Within DFT-PBE, ordered In0.75Ga0.25Sb0.25As0.75 in Pm (remark: doubtful) is found to have a shear modulus (Hill average) of 24.17 GPa, a Young's modulus (Hill average) of 61.70 GPa, a Poisson's ratio (Hill average) of 0.276, a Vickers hardness (empirical estimate) of 3.650 GPa, a longitudinal speed of sound in a polycrystal of 3.838 km/s and a transverse speed of sound in a polycrystal of 2.133 km/s.